Computed values

Task: estimate the HSE06 result for a neutral H interstitial defect in C$_3$Hf$_2$NV$_2$ (#47) (32-site supercell).
Answer: near-Fermi-level density of states (DOS, window half-width ≈ 0.4 eV) 0.342 states/eV per atom

Q: What does HISS give for the (1 0 0) surface plane of CdHgSSe (#31) (8.5 Å thick)?
A: The computed E$_{gap}$ is 2.38 eV.

Q: What does PBEsol give for neutral Si on the Ni site (next to 12 Ni, 1 Si and 1 Y) in yttrium nickel silicide (YNi$_{11}$Si) (#12) (26-atom supercell, referenced to the pure elements)?
A: The energy of formation is -1.66 eV.

Task: estimate the r2SCAN result for Ag replacing Zr in t-O$_2$Zr (12.5% Ag doping).
Answer: total spin magnetic moment of the cell 0.999 μB and largest atomic spin magnetic moment 0.282 μB

Task: estimate the LAK result for the (1 1 0) surface plane of low-cristobalite AlO$_4$P (#20) (5.1 Å thick).
Answer: VBM depth below vacuum 8.86 eV

Q: What does HSE06 give for the (1 0 0) surface plane of intermetallic MoAl$_4$ (#87) (6.5 Å thick)?
A: The computed E$_{gap}$ is 0.00 eV.

Task: estimate the PBEsol result for the (0 1 0) surface plane of intermetallic Au$_5$Zn$_2$Al$_2$ (#12) (8.7 Å thick).
Answer: near-Fermi-level density of states (DOS, window half-width ≈ 0.2 eV) 0.332 states/eV per atom

Task: estimate the PBEsol result for the (0 1 0) surface plane of N$_6$OP$_4$ (#58) (10.3 Å thick).
Answer: VBM depth below vacuum 6.62 eV